Computed values

W + Hg system (two neutral atoms in free space), spin-polarized (unrestricted), lowest state found by scalar-relativistic r2SCAN → number of excess majority-spin electrons at a distance of 2 Å 6, number of excess majority-spin electrons at a distance of 2.2 Å 6, number of excess majority-spin electrons at a distance of 2.4 Å 6, number of excess majority-spin electrons at a distance of 2.6 Å 6, number of excess majority-spin electrons at a distance of 2.8 Å 6
hydroxylated monoclinic HfO2(-111), with 2.3 terminal OH and 2.3 bridging OH per nm², band of the skeletal bend at Hf bonded to seven O (mixed with the skeletal bend at Mo bonded to Cl and four O; 3 modes per cell) at the reacting site after the step O-H* + MoO2Cl2 → O-MoO2Cl* + HCl, 1.3 nm² cell by rev-vdW-DF2 (remark: such values missed their lab check in r2SCAN+rVV10; the product may have lower forms; less sure, as it couples to atoms that were held) → ω_harm (intensity-weighted mean) 498 cm-1
Si2N2O glass, reaction Si-O + H2O → Si-OH + H-O of one molecule with one Si-O bond, at one 1.67 Å bond picked for a low product, with the attacked Si bonded to 2 O and 2 N, and the leaving O to 2 Si at an angle of 89° to the bond, before the molecule comes by r2SCAN+rVV10 (remark: a learned potential made the glass) → q_Bader(attacked Si) 3.14 e, Bader charge of the leaving oxygen -1.63 e
HfZrO4 (space group Pc), Co_Hf center, total spin moment of 3 μB in the -2 charge state and 2 μB in the -3 charge state by DD-r2SCAN (remark: a real capture probably passes through an excited state; such barriers missed their lab check, and real ones can be far lower) → classical e⁻ capture barrier (CCD curve crossing, q_initial = -2) 0.14 eV
wurtzite GaN alloyed with Lu at 16.7% of the cation sites, (0001)-oriented film at 0% biaxial strain, single Ga40Lu8N48 special quasirandom structure, monodomain by DFT-r2SCAN (remark: not checked against measurements) → piezoelectric stress coefficient e33 1.19 C/m², piezoelectric stress coefficient e31 -0.48 C/m², piezoelectric stress coefficient e15 -0.28 C/m², e31,f -0.94 C/m²
bare TiN(100), ordered monolayer of the phosphonic acid C10H6F17O3P (R-PO(OH)2 → RPO3H* + ½ H2, R = 1H,1H,2H,2H-perfluorodecyl), 3.2 molecules per nm², 2 per cell by rev-vdW-DF2 (remark: this kind of calculation missed its lab check; such tilts were far too large) → average chain tilt angle with respect to the surface normal 38.5 °
Ge + Cd system (two neutral atoms in free space), lowest state found, impact parameter b = 0, vs. E_cm by scalar-relativistic r2SCAN (remark: not checked against measurements) → apsis of the collision at 1 eV 2.004 angstrom, apsis of the collision at 3 eV 1.858 angstrom, apsis of the collision at 10 eV 1.626 angstrom, apsis of the collision at 30 eV 1.383 angstrom, apsis of the collision at 100 eV 1.118 angstrom, apsis of the collision at 300 eV 0.886 angstrom
first intermediate of Ge–O bond scission in GeCl2(OH)-OGeH3 (GeO2 cluster model) by HF in water, 3 further explicit waters, etchant at 1 mol/L, associative path; at this point: adduct by ωB97M-V/SMD//B3LYP-D4 → Wiberg bond index of the Ge–O bond to the leaving group 0.72, IAO atomic charge at the Ge centre 1.48 e, q_IAO(leaving O) -0.89 e, Wiberg bond index (WBI) for the new Ge-F bond 0.47
dissociative electron capture by gaseous InCl(OH)2 to give In(OH)2⁻ and atomic chlorine by ωB97M-V//ωB97X-D3(BJ) (remark: not checked against measurements) → thermodynamic energy threshold E_thr at 0 K 1.39 eV
W at the Σ13 (431)[-111] symmetric tilt grain boundary in bcc Mo, one solute atom per 1.01 nm² by RPBE (remark: the same calculation in r2SCAN missed its lab check) → min E_seg vs. substitutional solute in bulk Mo (E_seg < 0: segregation favored) 0.02 eV
wurtzite AlN (space group P63mc), vacancy of Al next to interstitial H, in its lowest form at each charge by DD-r2SCAN (remark: not checked against measurements) → minimum principal component of the elastic dipole tensor, charge state -2, Fermi level at the valence band maximum (positive for expansion) -7.3 eV, intermediate principal component of the defect elastic dipole in charge state -2, Fermi energy at the valence-band maximum, positive for a defect that expands the host 13.6 eV, elastic dipole tensor, max. principal value (q = -2, E_F at VBM, > 0 for expansion) 15.0 eV
[RuF(OH)2(H2O)3]⁺ + H⁺ + e⁻ = [RuF(OH)(H2O)4]⁺ (aqueous) by ωB97M-V/SMD//B3LYP-D4 with 12 explicit outer waters (remark: the method's mean absolute error on like measurements is 0.19 V) → standard electrode potential relative to the standard hydrogen electrode (SHE) 1.23 V
Lu2Ni12As7 (space group P-6), r2SCAN-relaxed structure by r2SCAN with spin–orbit coupling + Boltzmann transport with a constant relaxation time (remark: the same calculation in r2SCAN missed its lab check on Hall coefficients for a constant mean free path; so anisotropic that a polycrystal's value can lie far from the mean) → initial slope dρ_H/dB of the ordinary Hall resistivity for B ∥ a at 295 K (negative if electron-like) 3.44 ×10⁻¹⁰ m³/C, R_H (ordinary, B → 0, B ∥ c, T = 295 K, negative if electron-like) 13.2 ×10⁻¹⁰ m³/C, ordinary Hall coefficient R_0 in the weak-field limit at 295 K, averaged over directions (negative for electron-like carriers) 6.69 ×10⁻¹⁰ m³/C
InGaZnO4 in the amorphous phase, Zn atom (bonded to 4 O; 3.55 Å from the defect) at an O vacancy holding one H (charge -1; as H on metal; the missing O was bonded to 2 Ga and 1 Zn; nearest metals Ga at 1.9 Å, Zn at 2.1 Å, Ga at 2.7 Å, Ga at 3.1 Å and Zn at 3.4 Å) by DFT-r2SCAN (remark: such values missed their lab check; a learned potential made the glass; it may ionize in a larger cell; metals trap two of the electrons, and in HSE06 such forms are almost never as stable as charge +1) → nuclear quadrupole coupling constant C_Q of ⁶⁷Zn 31.8 MHz, quadrupole asymmetry parameter η 0.28
Si(NH2)2F-NHSiH3 cluster model of silicon nitride at the third transition state of Si–N cleavage by HF(aq), 6 further explicit waters, etchant at 1 mol/L, associative path; at this point: H transfer by ωB97M-V/SMD//B3LYP-D4 → Wiberg bond index of the Si–N bond to the leaving group 0.66, IAO atomic charge at the Si centre 1.83 e, q_IAO(leaving N) -1.20 e
OsSi (space group Pm-3m), Os_Si-V_Si pair by PBEsol + transition-state theory with r2SCAN vibrations (remark: the same calculation in r2SCAN missed its lab check on diffusion in compounds; uses lower magnetic states in which it wasn't relaxed) → log10 D_d (D_d in cm²/s, diffusivity of the defect itself, T = 300 °C) -16.9
ionization of the monoanion [NbOF(OH)3(H2O)]⁻ to the dianion [NbOF(OH)4]²⁻ and H⁺ in aqueous media by PBE0-D3(BJ)/SMD//B3LYP-D4 with 12 explicit outer waters (remark: the same calculation in ωB97M-V/SMD missed its lab check; the method's mean absolute error on like measurements is 2.2 log units) → −log K_a at 25 °C 6.5
Ag at the Σ3 symmetric tilt boundary with (111) boundary plane and [1-10] tilt axis in fcc Cu, substitutional for Cu in the GB plane, 0.66 nm² per solute by DFT-r2SCAN (remark: this method missed its lab check) → E_seg relative to a substitutional site in bulk Cu (negative if bound) 0.00 eV
H loss from SiH2OC(CH3)(CHC(CH3)(O))* to give SiHOC(CH3)(CHC(CH3)(O))* + H* on RhSi(011) (MnP-type, Si-terminated, axis convention b < a < c) by rev-vdW-DF2 (remark: this method missed its lab check) → activation energy from the adsorbed reactant 0.21 eV
4-atom Ag nanocluster on ML h-BN, no chemical reaction with the support by RPA@PBEsol//r2SCAN+rVV10 (remark: not checked against measurements; its convergence wasn't tested) → energy of the heaped or upright form less the flat-lying form -0.13 eV
Rb + Sn system (two neutral atoms in free space), lowest electronic state obtained, classical binary collision, repulsive part of the potential only, energy in the centre-of-mass frame by scalar-relativistic MP2 (remark: not checked against measurements) → transport cross section at 100 eV 5.36 Å², transport cross section at 300 eV 3.27 Å², transport cross section at 1000 eV 1.82 Å², transport cross section at 3000 eV 0.951 Å²
Mo(HI)N* → MoN* + HI* on the Mo/N-terminated β-Mo2N(001) surface by harmonic transition-state theory on RPBE//rev-vdW-DF2 → log10 of the forward rate constant in s⁻¹ at 200 °C 8.1, log10 of the forward rate constant in s⁻¹ at 300 °C 8.9, log10 of the forward rate constant in s⁻¹ at 400 °C 9.5, log10 of the backward rate constant in site⁻¹ s⁻¹ at 300 °C and unit coverages 12.1
gas-phase bond fission of IrS3 yielding IrS2 + S by PBE0-D3(BJ)//ωB97X-D3(BJ) (remark: not checked against measurements) → 0 K bond dissociation energy 3.92 eV
the gas-phase reaction Zn(OiPr)2 → Zn(OH)(OiPr) + propene by ωB97M-V//PBE0-D3(BJ) (remark: not checked against measurements) → ΔH_298K for the reaction 57.0 kJ/mol, Gibbs energy change on reaction at 298 K and 1 bar 0.0 kJ/mol, Gibbs energy change on reaction at 500 K and 1 bar -41 kJ/mol, Gibbs energy change on reaction at 700 K and 1 bar -82 kJ/mol